First-principles data

monoclinic wolframite-type cupric tungstate [P2/c], (100) slab, half a plane of Cu termination above O, from the bulk band edges | DFT-r2SCAN | ionization potential 6.52 eV
orthorhombic TaCsB2O6 [Pmn2_1], (110) slab, BO2 termination above 2 O, from the bulk band edges | DFT-r2SCAN | ionization potential 6.28 eV
Ag2PbO2 [C2/c], (20-1) surface, ending in half a plane of PbO2 over 2 Ag, PbO2 and 2 Ag, from the bulk band edges | DFT-HSE06 | ionization potential 6.34 eV
Cs2B12H12 [Fm-3], (331) surface, ending in H over half a plane of H, BH (out of B2H), H (out of BH), B (out of BH), B (out of B2H), B, CsH, half a plane of H, B, B, H and B, from the bulk band edges | DFT-HSE06 | ionization potential 7.76 eV
chalcopyrite In0.5Ga0.5As, (110) slab, As termination above InGa, from the bulk band edges | DFT-HSE06 | ionization potential 5.25 eV
orthorhombic Pd3Nb2S8 [Pbam], (110) slab, Pd termination above S, S and Nb, from the bulk band edges | DFT-r2SCAN | ionization potential 5.72 eV
In4Se3 [Pnnm], (100) surface, ending in InSe2 over InSe, from the bulk band edges | r²SCAN+rVV10 | ionization potential 5.42 eV
tetragonal Fe2Zn2OTe3 [P-4m2], (001) slab, half a plane of Te termination above Fe, Te and Fe, from the bulk band edges | DFT-r2SCAN | ionization potential 5.56 eV
BaAgTeF [P4/nmm], (101) surface, ending in Te over AgF, from the bulk band edges | DFT-HSE06 | ionization potential 5.08 eV
anti-K2NiF4-type K4OBr2, (101) slab, half a plane of K termination above Br, from the bulk band edges | DFT-HSE06 | ionization potential 3.17 eV
alpha-quartz germanium(IV) oxide, (10-10) slab, Ge termination above O, from the bulk band edges | DFT-HSE06 | ionization potential 11.02 eV
InCrO4 [Cmcm], (112) surface, ending in O over O, O, O and Cr, from the bulk band edges | DFT-HSE06 | ionization potential 7.46 eV
orthorhombic PN2H (phosphorus nitride imide) [P2_12_12_1], (010) slab, N termination above H, from the bulk band edges | DFT-HSE06 | ionization potential 8.11 eV
LuCu2O4 [I41/a], (211) surface, ending in O over LuO2, from the bulk band edges | DFT-HSE06 | ionization potential 6.60 eV
rhombohedral RuAgF6 [R-3], (01-12) slab, F termination above 2 F, from the bulk band edges | DFT-r2SCAN | ionization potential 7.85 eV
tetragonal CdSb2 [I4_122], (110) slab, half a plane of Cd termination above 2 Sb, from the bulk band edges | DFT-HSE06 | ionization potential 4.78 eV